We ran r²SCAN+rVV10 on SnCdP2 chalcopyrite and found that its largest eigenvalue of κ_lat (r2SCAN, phonon BTE, T = 300 K) is 17.03 W m-1 K-1 and its isotope effect P = κ_pure/κ_nat − 1 on the lattice thermal conductivity at 300 K in vdW-corrected r2SCAN is 4.56 %.
When monoclinic Zn3Se2S (space group Cc, no. 9) is calculated with r²SCAN+rVV10, the largest eigenvalue of κ_lat (r2SCAN, phonon BTE, T = 300 K) is 15.99 W m-1 K-1.
We ran r²SCAN+rVV10 on orthorhombic Zn3Rb2SiAs4 (space group C222, no. 21) and found that its largest eigenvalue of κ_lat (r2SCAN, phonon BTE, T = 300 K) is 2.08 W m-1 K-1.
When tetragonal Al2CuAgSe4 (space group I-42m, no. 121) is calculated with DFT-r2SCAN, the largest eigenvalue of κ_lat (r2SCAN, phonon BTE, T = 300 K) is 2.67 W m-1 K-1 and the increase in κ_L from natural abundance to isotopically pure at 300 K in r2SCAN is 0.75 %.